Q: What does r2SCAN give for half-Heusler HfPtSn?
A: The wavenumber of the most intense infrared band is 171 1/cm, the infrared intensity I$_{IR}$ of the strongest IR-active phonon is 238 km/mol, the total integrated IR intensity is 404 km/mol and the highest polar longitudinal optical phonon frequency is 187 1/cm.

Task: estimate the r2SCAN result for Bi2ZrO5 [Pnma].
Answer: wavenumber of the most intense infrared band 292 1/cm, infrared intensity I$_{IR}$ of the strongest IR-active phonon 1628 km/mol, total integrated IR intensity 10915 km/mol and highest polar longitudinal optical phonon frequency 636 1/cm

Q: What does r²SCAN+rVV10 and r²SCAN give for Tl$_{2}$O [R-3m, no. 166]?
A: The wavenumber of the most intense infrared band is 151 1/cm, the infrared intensity I$_{IR}$ of the strongest IR-active phonon is 1179 km/mol, the total integrated IR intensity is 2015 km/mol and the highest polar longitudinal optical phonon frequency is 389 1/cm.

Task: estimate the r2SCAN result for TiAuGa [F-43m].
Answer: wavenumber of the most intense infrared band 229 1/cm, infrared intensity I$_{IR}$ of the strongest IR-active phonon 541 km/mol, total integrated IR intensity 598 km/mol and highest polar longitudinal optical phonon frequency 245 1/cm

Q: What does r²SCAN+rVV10 and r²SCAN give for CsSbS$_{2}$ [P2$_{1}$/c, no. 14]?
A: The wavenumber of the most intense infrared band is 166 1/cm, the infrared intensity I$_{IR}$ of the strongest IR-active phonon is 273 km/mol, the total integrated IR intensity is 1422 km/mol and the highest polar longitudinal optical phonon frequency is 374 1/cm.

Q: What does r2SCAN give for Ca3N2 [C2/m]?
A: The wavenumber of the most intense infrared band is 360 1/cm, the infrared intensity I$_{IR}$ of the strongest IR-active phonon is 1003 km/mol, the total integrated IR intensity is 4731 km/mol and the highest polar longitudinal optical phonon frequency is 578 1/cm.

Task: estimate the r²SCAN+U and HSE06 result for CoGe(BO$_{3}$)$_{2}$ [R-3, no. 148].
Answer: wavenumber of the most intense infrared band 1248 1/cm, infrared intensity I$_{IR}$ of the strongest IR-active phonon 5198 km/mol, total integrated IR intensity 8468 km/mol and highest polar longitudinal optical phonon frequency 1421 1/cm

Task: estimate the r2SCAN result for BaCu$_{3}$InS$_{4}$ [Ama2, no. 40].
Answer: wavenumber of the most intense infrared band 209 1/cm, infrared intensity I$_{IR}$ of the strongest IR-active phonon 419 km/mol, total integrated IR intensity 2015 km/mol and highest polar longitudinal optical phonon frequency 344 1/cm